DFT results

Within r²SCAN+rVV10, monoclinic AlGa2Te3 (C2/m) is found to have a second-order elastic constant C44 of 11.9 GPa, a second-order elastic constant C55 of 12.6 GPa, a second-order elastic constant C66 of 17.6 GPa, a second-order elastic constant C15 of 7.0 GPa, a second-order elastic constant C25 of 5.7 GPa and a second-order elastic constant C35 of 9.9 GPa.
Within DFT-r2SCAN, tetragonal Cu4Y3La (P4/mmm) is found to have a second-order elastic constant C11 of 114 GPa, a second-order elastic constant C12 of 47.7 GPa, a second-order elastic constant C13 of 46.9 GPa, a second-order elastic constant C33 of 115 GPa, a second-order elastic constant C44 of 29.6 GPa and a second-order elastic constant C66 of 32.6 GPa.
monoclinic LaCF (C2/m) was studied in DFT-r2SCAN, where its second-order elastic constant C44 equals 49.3 GPa, its second-order elastic constant C55 equals 44.8 GPa, its second-order elastic constant C66 equals 36.7 GPa, its second-order elastic constant C15 equals -6.8 GPa, its second-order elastic constant C25 equals 7.8 GPa and its second-order elastic constant C35 equals 3.6 GPa.
Within DFT-r2SCAN, W2CoP3 (C2/m) is found to have a second-order elastic constant C44 of 120 GPa, a second-order elastic constant C55 of 84.5 GPa, a second-order elastic constant C66 of 155 GPa, a second-order elastic constant C15 of 51.4 GPa, a second-order elastic constant C25 of 5.4 GPa and a second-order elastic constant C35 of -7.7 GPa.
monoclinic Cr5InS8 (C2/m) was studied in DFT-r2SCAN, where its second-order elastic constant C46 equals 10.0 GPa.
C22H16F6O2S2 (P-1) was studied in r²SCAN+rVV10, where its second-order elastic constant C24 equals 0.3 GPa, its second-order elastic constant C25 equals -1.8 GPa, its second-order elastic constant C26 equals -0.7 GPa, its second-order elastic constant C34 equals 1.5 GPa, its second-order elastic constant C35 equals -0.4 GPa and its second-order elastic constant C36 equals 1.3 GPa.
Within r²SCAN+U, rhombohedral CaNi2P2O8 (R-3) is found to have a second-order elastic constant C11 of 223 GPa, a second-order elastic constant C12 of 94.9 GPa, a second-order elastic constant C13 of 51.9 GPa, a second-order elastic constant C33 of 90.6 GPa, a second-order elastic constant C44 of 48.6 GPa and a second-order elastic constant C14 of 1.8 GPa.
Within DFT-r2SCAN, tetragonal InPt9Mn2 (P4/mmm) is found to have a second-order elastic constant C11 of 301 GPa, a second-order elastic constant C12 of 187 GPa, a second-order elastic constant C13 of 184 GPa, a second-order elastic constant C33 of 297 GPa, a second-order elastic constant C44 of 90.0 GPa and a second-order elastic constant C66 of 100 GPa.
Within DFT-r2SCAN, Sc4Ru3Sn (R-3m) is found to have a second-order elastic constant C11 of 197 GPa, a second-order elastic constant C12 of 112 GPa, a second-order elastic constant C13 of 89.7 GPa, a second-order elastic constant C33 of 209 GPa, a second-order elastic constant C44 of 57.9 GPa and a second-order elastic constant C14 of -11.4 GPa.
Within DFT-r2SCAN, Zr5Zn4Al (P4/mmm) is found to have a second-order elastic constant C11 of 136 GPa, a second-order elastic constant C12 of 99.2 GPa, a second-order elastic constant C13 of 106 GPa, a second-order elastic constant C33 of 128 GPa, a second-order elastic constant C44 of 76.5 GPa and a second-order elastic constant C66 of 74.1 GPa.
Within DFT-r2SCAN, monoclinic AuLa2Ge (P21/m) is found to have a second-order elastic constant C44 of 40.3 GPa, a second-order elastic constant C55 of 16.2 GPa, a second-order elastic constant C66 of 28.5 GPa, a second-order elastic constant C15 of -3.6 GPa, a second-order elastic constant C25 of 7.1 GPa and a second-order elastic constant C35 of 5.5 GPa.
orthorhombic Ga3La2 (Cmcm) was studied in DFT-r2SCAN, where its second-order elastic constant C44 equals 27.1 GPa, its second-order elastic constant C55 equals 55.2 GPa and its second-order elastic constant C66 equals 30.0 GPa.
tetragonal InRh4Ca2Ge3 (P-4m2) was studied in DFT-r2SCAN, where its second-order elastic constant C11 equals 158 GPa, its second-order elastic constant C12 equals 91.7 GPa, its second-order elastic constant C13 equals 109 GPa, its second-order elastic constant C33 equals 165 GPa, its second-order elastic constant C44 equals 34.1 GPa and its second-order elastic constant C66 equals 55.1 GPa.
Er3Ru2Ge3 (Cmcm) was studied in DFT-r2SCAN, where its second-order elastic constant C11 equals 205 GPa, its second-order elastic constant C12 equals 91.9 GPa, its second-order elastic constant C13 equals 66.3 GPa, its second-order elastic constant C22 equals 175 GPa, its second-order elastic constant C23 equals 65.0 GPa and its second-order elastic constant C33 equals 215 GPa.
orthorhombic RhW3Nb4 (Pmmm) was studied in DFT-r2SCAN, where its second-order elastic constant C44 equals 124 GPa, its second-order elastic constant C55 equals 70.9 GPa and its second-order elastic constant C66 equals 77.4 GPa.
Tb8CoGa3 (P63mc) was studied in DFT-r2SCAN, where its second-order elastic constant C11 equals 96.4 GPa, its second-order elastic constant C12 equals 49.2 GPa, its second-order elastic constant C13 equals 40.5 GPa, its second-order elastic constant C33 equals 69.2 GPa and its second-order elastic constant C44 equals 43.5 GPa.
monoclinic AlMnGe (Cm) was studied in DFT-r2SCAN, where its second-order elastic constant C46 equals -3.8 GPa.
hexagonal Al3Pd2Gd (P6/mmm) was studied in DFT-r2SCAN, where its second-order elastic constant C11 equals 199 GPa, its second-order elastic constant C12 equals 69.7 GPa, its second-order elastic constant C13 equals 78.1 GPa, its second-order elastic constant C33 equals 249 GPa and its second-order elastic constant C44 equals 68.2 GPa.
monoclinic CuY6Se3S2 (C2/m) was studied in DFT-r2SCAN, where its second-order elastic constant C11 equals 138 GPa, its second-order elastic constant C12 equals 39.4 GPa, its second-order elastic constant C13 equals 53.0 GPa, its second-order elastic constant C22 equals 139 GPa, its second-order elastic constant C23 equals 53.8 GPa and its second-order elastic constant C33 equals 122 GPa.
Within DFT-r2SCAN, orthorhombic Ga5Ru6Sc (Cmmm) is found to have a second-order elastic constant C11 of 342 GPa, a second-order elastic constant C12 of 120 GPa, a second-order elastic constant C13 of 151 GPa, a second-order elastic constant C22 of 340 GPa, a second-order elastic constant C23 of 152 GPa and a second-order elastic constant C33 of 308 GPa.
Within DFT-r2SCAN, orthorhombic In2Ba (Imma) is found to have a second-order elastic constant C11 of 66.7 GPa, a second-order elastic constant C12 of 16.2 GPa, a second-order elastic constant C13 of 21.8 GPa, a second-order elastic constant C22 of 66.0 GPa, a second-order elastic constant C23 of 24.6 GPa and a second-order elastic constant C33 of 54.5 GPa.
Within DFT-r2SCAN, orthorhombic Ga8Pt2Co3 (Cmmm) is found to have a second-order elastic constant C11 of 224 GPa, a second-order elastic constant C12 of 110 GPa, a second-order elastic constant C13 of 81.2 GPa, a second-order elastic constant C22 of 192 GPa, a second-order elastic constant C23 of 116 GPa and a second-order elastic constant C33 of 240 GPa.
Within DFT-r2SCAN, monoclinic Mo3Y2Si4 (P21/c) is found to have a second-order elastic constant C46 of 3.0 GPa.
Within DFT-r2SCAN, hexagonal YO3H3 is found to have a second-order elastic constant C11 of 116 GPa, a second-order elastic constant C12 of 47.9 GPa, a second-order elastic constant C13 of 63.2 GPa, a second-order elastic constant C33 of 184 GPa and a second-order elastic constant C44 of 31.6 GPa.
CaCuAl (Pnma) was studied in DFT-r2SCAN, where its second-order elastic constant C11 equals 105 GPa, its second-order elastic constant C12 equals 29.5 GPa, its second-order elastic constant C13 equals 47.5 GPa, its second-order elastic constant C22 equals 119 GPa, its second-order elastic constant C23 equals 48.2 GPa and its second-order elastic constant C33 equals 81.3 GPa.
Within DFT-r2SCAN, rhombohedral VZr3Se6 (R-3) is found to have a second-order elastic constant C15 of -5.7 GPa.
Within r²SCAN+rVV10, triclinic C12H12AgN3O3S (P-1) is found to have a second-order elastic constant C45 of 0.3 GPa, a second-order elastic constant C46 of 0.1 GPa and a second-order elastic constant C56 of -2.8 GPa.
monoclinic AuMgLaTe3 (P21/m) was studied in r²SCAN+rVV10, where its second-order elastic constant C46 equals -1.5 GPa.
tetragonal Ti6C2O (P42/mnm) was studied in DFT-r2SCAN, where its second-order elastic constant C11 equals 311 GPa, its second-order elastic constant C12 equals 164 GPa, its second-order elastic constant C13 equals 101 GPa, its second-order elastic constant C33 equals 407 GPa, its second-order elastic constant C44 equals 128 GPa and its second-order elastic constant C66 equals 144 GPa.
Within r²SCAN+U, triclinic K2Mn(SO4)2·2H2O (P-1) is found to have a second-order elastic constant C11 of 60.2 GPa, a second-order elastic constant C12 of 19.5 GPa, a second-order elastic constant C13 of 39.2 GPa, a second-order elastic constant C22 of 58.8 GPa, a second-order elastic constant C23 of 17.2 GPa and a second-order elastic constant C33 of 82.1 GPa.
Zr4BN (Imma) was studied in DFT-r2SCAN, where its second-order elastic constant C44 equals 99.9 GPa, its second-order elastic constant C55 equals 92.9 GPa and its second-order elastic constant C66 equals 35.5 GPa.
Within r²SCAN+rVV10, monoclinic C5H6NO7V3 (P21) is found to have a second-order elastic constant C46 of -0.1 GPa.